According to r2SCAN ΔSCF on r2SCAN+rVV10 geometries, a C atom (bonded to 2 H, C and Al; one of 3 alike) of intact adsorbed AlEt3 on OH-terminated amorphous SiO2 (4.1 OH nm⁻²) (adsorption density 0.69 nm⁻²) (remark: not checked against measurements; one small patch, and a learned potential made the glass; the surface is metastable, as it has a lower form; at best metastable, as a reacted form is lower) has a binding-energy shift ΔEB of the C 1s level relative to C with 2 H, C and Al as neighbors in gaseous Et3Al of -0.97 eV, an initial-state part of the C 1s shift (relative to C bonded to 2 H, C and Al in gaseous AlEt3) of -0.23 eV and a final-state (screening) part of the C 1s shift (relative to C bonded to 2 H, C and Al in gaseous AlEt3) of -0.74 eV.